When Hf₂Ta₂CN₂ [Imm2, No. 44] is calculated with PBEsol, the volume is 12.5 Å³/atom. We ran r²SCAN on LaCoPoO₆ [P312, No. 149] and found that its volume is 13.6 Å³/atom. We ran r²SCAN on Pb6SSe5 [C2/m] and found that its calculated band gap is 0.67 eV. When Hf4CN [I-4m2] is calculated with OFR2, the density of states within about 0.2 eV of the Fermi level is 0.382 states/eV per atom. We ran PBEsol on ZrTa2TiB4 [Pmm2] and found that its elastic Debye temperature is 643.0 K. We ran HSE06 on RbNaPtH₂ [R3m, No. 160] and found that its calculated smallest direct gap is 2.653 eV. When K2SnNbO6 [Fm-3m] is calculated with PBEsol (remark: doubtful), the resistivity at 300 K is 32.3 μΩ cm. When TaTi₂Si₃C₆ [P3m1, No. 156] is calculated with PBEsol, the shear modulus (Hill average) is 72.36 GPa, the Young's modulus (Hill average) is 193.4 GPa, the elastic constant C11 is 348.4 GPa, the elastic constant C12 is 123.8 GPa, the elastic constant C13 is 112.7 GPa and the elastic constant C33 is 374.9 GPa.